DFT results

When LiTl₂RhCl₆ [P3̄m1, no. 164] is calculated with r2SCAN+rVV10, the formation enthalpy is -1.32 eV/atom.
When monoclinic SmHoO$_2$Se [P2$_1$/m] is calculated with r2SCAN, the formation enthalpy is -3.41 eV/atom.
When monoclinic Na$_2$LiGdI$_6$ [C2] is calculated with r2SCAN+rVV10, the formation enthalpy is -1.49 eV/atom.
We ran r2SCAN+rVV10 on trigonal KGaThBr$_6$ [P$\bar{3}$1c] and found that its formation enthalpy is -1.63 eV/atom.
When trigonal Ba$_2$PdZn$_6$ [P$\bar{3}$m1] is calculated with r2SCAN, the formation enthalpy is -0.22 eV/atom.
When rhombohedral AgIrF$_6$ [R$\bar{3}$] is calculated with r2SCAN, the formation enthalpy is -1.61 eV/atom.
We ran r2SCAN on orthorhombic BiGa$_2$IrO$_8$ [Cmmm] and found that its formation enthalpy is -1.36 eV/atom.
When NaAgCl2 [R-3m] is calculated with r2SCAN, the formation enthalpy is -1.36 eV/atom.
We ran r2SCAN+rVV10 on monoclinic Na$_2$Pb$_3$ThS$_6$ [C2/m] and found that its formation enthalpy is -1.28 eV/atom.
We ran r2SCAN+rVV10 on trigonal RbTlPaCl$_6$ [P$\bar{3}$1c] and found that its formation enthalpy is -2.06 eV/atom.
When triclinic Ni$_2$Cu$_3$Zn$_2$ [P$\bar{1}$] is calculated with r2SCAN, the formation enthalpy is -0.08 eV/atom.
When Sr3FeNb2O9 [P-1] is calculated with r2SCAN+U, the formation enthalpy is -3.07 eV/atom.
When Th3Bi2N2 [C2/m] is calculated with r2SCAN+rVV10, the formation enthalpy is -1.51 eV/atom.
When orthorhombic Y$_8$Ru$_3$Au$_2$ [Cmmm] is calculated with r2SCAN, the formation enthalpy is -0.46 eV/atom.
When trigonal Fr$_3$KCd$_2$F$_9$ [P$\bar{3}$m1] is calculated with r2SCAN, the formation enthalpy is -2.58 eV/atom.
When rhombohedral Li$_3$Y$_3$HfS$_8$ [R$\bar{3}$m] is calculated with r2SCAN, the formation enthalpy is -2.06 eV/atom.
When rhombohedral Sc$_3$Ni$_8$Pt [R3m] is calculated with r2SCAN, the formation enthalpy is -0.49 eV/atom.
We ran r2SCAN+rVV10 on trigonal CsInThBr$_6$ [P$\bar{3}$1c] and found that its formation enthalpy is -1.69 eV/atom.
We ran r2SCAN+U on MgCoCr4O8 [F-43m] and found that its formation enthalpy is -2.38 eV/atom.
When monoclinic Na$_2$ErYSe$_4$ [P2/m] is calculated with r2SCAN+rVV10, the formation enthalpy is -1.99 eV/atom.
We ran r2SCAN on orthorhombic Ra$_2$PbF$_6$ [Immm] and found that its formation enthalpy is -3.55 eV/atom.
We ran r2SCAN on Sc6RhPd2 [Immm] and found that its formation enthalpy is -0.62 eV/atom.
We ran r2SCAN+rVV10 on tetragonal FrKTl$_2$Cl$_8$ [I$\bar{4}$] and found that its formation enthalpy is -1.41 eV/atom.
When rhombohedral Y$_2$CoAl$_3$ [R$\bar{3}$m] is calculated with r2SCAN, the formation enthalpy is -0.47 eV/atom.
When triclinic SrMgFe(PO$_4$)$_2$ [P$\bar{1}$] is calculated with r2SCAN+U, the formation enthalpy is -2.78 eV/atom.
We ran r2SCAN on Fr2NaAl3F12 [R-3m] and found that its formation enthalpy is -3.65 eV/atom.
We ran r2SCAN+rVV10 on monoclinic BaAsN [C2/m] and found that its formation enthalpy is -0.82 eV/atom.
We ran r2SCAN on cubic Pt$_3$In$_8$Ga [Pm$\bar{3}$m] and found that its formation enthalpy is -0.48 eV/atom.
When Tl3La2PuS6 [C2/m] is calculated with r2SCAN+rVV10, the formation enthalpy is -1.66 eV/atom.
We ran r2SCAN on monoclinic TlLaW$_2$O$_8$ [C2/m] and found that its formation enthalpy is -2.59 eV/atom.
We ran r2SCAN on orthorhombic Fe$_5$Ir$_3$ [Cmmm] and found that its formation enthalpy is -0.17 eV/atom.
We ran r2SCAN on zincblende BePo and found that its formation enthalpy is -0.13 eV/atom.